When the reaction O-H* + Hf(MeCp)2Me2 → O-Hf(MeCp)2Me* + CH4 (Hf(MeCp)2Me2 = dimethylbis(methylcyclopentadienyl)hafnium) at a full inhibitor layer of acetylacetone (enol) (bound by Hacac + OH* → C5H7O2* + H2O; 3.3 per nm²) on amorphous HfO$_2$ surface bearing 6.7 OH groups per nm² (1.19 nm² cell, gas at 10 Pa) is calculated with transition-state theory on optB88-vdW//r2SCAN+rVV10 (remark: not checked against measurements; from a constrained structure, not a true saddle; one patch of a glass that a learned potential made; the final products' energy is unknown; with estimated vibrations), the log10 of the net rate per site in s⁻¹, ignoring competing reactions (150 °C) is -35.9, the log10 of the net rate per site in s⁻¹, ignoring competing reactions (250 °C) is -29.7 and the log10 of the net rate per site in s⁻¹, ignoring competing reactions (350 °C) is -25.4.